[r2SCAN+rVV10] Ag2RhSiSe5 (I4/mmm): net magnetic moment = 0.0 μB per atom
[r2SCAN+rVV10] orthorhombic H3 O2 Os1 Th2 (Immm): net magnetic moment = 0.0 μB per atom